DFT results

At the HSE06 level, monoclinic KYSiSe$_{2}$S$_{2}$ in P2$_{1}$, monoclinic shows a mass per unit volume of 3.346 g/cm^3, an average nearest-neighbour interatomic distance of 2.423 Å, a lattice parameter a of 6.540 Å, a cell length b of 6.766 Å, a unit-cell parameter c of 8.995 Å and a conventional-cell β of 109.4 degrees.
At the PET-MAD-S 1.6 (machine-learned potential) level, a neutral strontium-on-barium antisite defect (SrBa) (site 2 of 2) in rhombohedral Ba$_{4}$SrTe$_{5}$ in R-3m, rhombohedral (30-atom cell, from the pure elements) shows a formation enthalpy of 0.26 eV.
At the Stillinger-Weber (force field) level, a (100)-oriented orthorhombic Hg$_{2}$Zn$_{3}$Se$_{5}$ surface in Imm2, orthorhombic (8.2 Å film) shows an E$_{surf}$ of 0.75 J/m^2.
According to r2SCAN+D3(BJ), a (101)-oriented tetragonal Ca$_{5}$PdAg$_{4}$ surface in P4/mmm, tetragonal (14.1 Å film) has a work function Φ of 3.20 eV.
According to PBEsol, a tin atom occupying a germanium lattice site (SnGe) (site 2 of 2) in monoclinic Ag$_{4}$CdGe$_{2}$S$_{7}$ in Cc, monoclinic (1 in 4) has a ΔE$_{sub}$ of -0.03 eV.
According to HISS, a (010)-oriented orthorhombic LaPdZn$_{2}$Si surface in Imm2, orthorhombic (8.6 Å film) (remark: doubtful) has a D(E) averaged from about 0.2 eV below to about 0.2 eV above E$_{F}$ of 0.394 states/eV per atom.
According to MACE-MPA-0 (machine-learned potential), Ca2V2O7 in C2/m has a shear modulus (VRH average) of 28.66 GPa, an E$_{VRH}$ of 75.89 GPa, a ν (Hill average) of 0.324, a longitudinal sound speed in the polycrystalline material of 6.191 km s⁻¹, a polycrystalline transverse sound velocity of 3.160 km s⁻¹ and a θ$_{D}$ from the mean sound velocity of 423.1 K.
At the r²SCAN level, a (10-10)-oriented hexagonal Ca$_{6}$AuSb$_{2}$ surface in P-62m, hexagonal (7.1 Å film) shows a work function Φ of 2.87 eV.
According to r²SCAN, the (010) surface of NbCo in Pnma (7.9 Å film) has a D(E) averaged from about 0.2 eV below to about 0.2 eV above E$_{F}$ of 0.971 states/eV per atom.
At the r²SCAN level, a (100)-oriented orthorhombic TiTaMo$_{4}$ surface in Cmmm, orthorhombic (4.4 Å film) shows a work function Φ of 4.49 eV.
At the PBEsol level, LaCaAu2Ga2 in C2/m shows an average volume per atom of 21.8 Å³/atom.
According to HISS, a (001)-oriented triclinic Cd$_{2}$CuP$_{2}$O$_{8}$ surface in P-1, triclinic (6.5 Å film) has an E$_{vac}$ − E$_{CBM}$ of 3.73 eV.
According to HSE06, Na substituting for Ge (6-fold site) in gamma-Ge3N4 in Fd-3m (1 in 12) has a computed maximum gap around the Fermi energy of 0.760 eV, a computed E$_{LUMO}$ − E$_{HOMO}$ of 0.000 eV, a net spin magnetisation per cell of 3 μ_B and a largest on-site spin moment of 0.402 μ_B.
At the LDA level, Sn substituting for As (site 1 of 3) in In2Ga3As3Sb2 in Cm (1 in 9) (remark: doubtful: it includes the strain energy of another functional's geometry) shows a ΔE$_{sub}$ of 0.87 eV.
At the TM level, monoclinic Y$_{2}$AuZn$_{5}$ in P2$_{1}$/m, monoclinic shows a D(E) averaged from about 0.4 eV below to about 0.4 eV above E$_{F}$ of 0.541 states/eV per atom.
According to r²SCAN, a (100)-oriented tetragonal Cs$_{2}$IrClBr$_{5}$ surface in I4mm, tetragonal (14.7 Å film) has an average nearest-neighbour interatomic distance of 2.723 Å, a film thickness measured between the outermost atomic centers of 14.66 Å and a shortest nearest-neighbor distance of 2.349 Å.
At the LDA level, a neutral Y vacancy in La3YGa4 in P4/mmm (32-atom cell, from the pure elements) (remark: doubtful: it includes the strain energy of another functional's geometry) shows a formation enthalpy of 2.89 eV.
According to r²SCAN, a neutral lead vacancy (VPb) (site 2 of 3) in rhombohedral Pb$_{3}$SnSSe$_{3}$ in R3m, rhombohedral (32-atom cell, from the pure elements) has a formation enthalpy of 1.60 eV.
According to MS1, rhombohedral YLuO$_{3}$ in R3c, rhombohedral has a computed maximum gap around the Fermi energy of 4.836 eV and a computed E$_{LUMO}$ − E$_{HOMO}$ of 4.836 eV.
According to HSE12s+SOC, a (11-20)-oriented rhombohedral RbNaHg$_{2}$Br$_{6}$ surface in R-3, rhombohedral (10.7 Å film) (remark: doubtful: the cells may differ in a second way, such as a distortion that only some of them made, so their differences needn't come from the stated change) has an E$_{vac}$ − E$_{CBM}$ of 3.72 eV.
At the LDA level, a gallium atom occupying an indium lattice site (GaIn) (site 1 of 3) in tetragonal CoIn$_{6}$ in P4/mmm, tetragonal (1 in 24) shows a D(E) averaged from about 0.4 eV below to about 0.4 eV above E$_{F}$ of 0.617 states/eV per atom.
According to r²SCAN, a (111)-oriented L12 YbIn$_{3}$ surface (13.2 Å film) (remark: doubtful) has a D(E) averaged from about 0.2 eV below to about 0.2 eV above E$_{F}$ of 1.158 states/eV per atom.
According to HSEsol+SOC, the (11-20) surface of BaSrRhGe in R3m (8.6 Å film) has a computed band gap of 0.00 eV.
At the PBEsol level, trigonal FeCo$_{8}$Ni$_{3}$ in P-31m, trigonal shows a total magnetic moment per atom of 1.45 μB/atom.